Computed values

[DFT-PBEsol] Ga2SbSe4 [I4/m]: formation energy per atom = -0.3 eV per atom
[PET-OMat-S (machine-learned potential)] monoclinic Y4GaN5 [C2/m]: formation energy per atom = -1.4 eV per atom
[DFT-r2SCAN] hexagonal HgWN2 [P63/mmc]: formation energy per atom = 0.1 eV per atom
[DFT (LDA)] orthorhombic Sr2InSi [Amm2]: formation energy per atom = -0.5 eV per atom
[r2SCAN+rVV10] tetragonal Mg2ZrTi [P4mm]: formation energy per atom = 0.0 eV per atom
[DFT-PBEsol] orthorhombic MgSc2O4 [Imma]: formation energy per atom = -3.3 eV per atom
[r2SCAN+rVV10] Sb2Te [P4/nmm] (remark: doubtful: it includes the strain energy of another functional's geometry): formation energy per atom = 0.2 eV per atom
[optPBE-vdW] trigonal PtAg [P-3m1]: formation energy per atom = 0.0 eV per atom
[DFT-HSE06] monoclinic KNaTeBr4Cl2 [C2]: formation energy per atom = -1.1 eV per atom
[AM05] hexagonal CaPtSi2 [P63/mmc]: formation energy per atom = -0.8 eV per atom
[MACE-MPA-0 (machine-learned potential)] tetragonal ZrAl2Si [I-4m2]: formation energy per atom = -0.4 eV per atom
[DFT-PBEsol] monoclinic NaGeH [P21/m]: formation energy per atom = -0.1 eV per atom
[SOGGA] tetragonal VTaNbC3 [P4mm]: formation energy per atom = -0.6 eV per atom
[DFT (LDA)] tetragonal Hf2ZrCN2 [I4/mmm] (remark: doubtful: it includes the strain energy of another functional's geometry): formation energy per atom = -1.8 eV per atom
[r2SCAN+SOC] orthorhombic YPdZn [Cmcm]: formation energy per atom = -0.8 eV per atom
[DFT-PBEsol] Na2MgTiTe4 [P2/m]: formation energy per atom = -0.8 eV per atom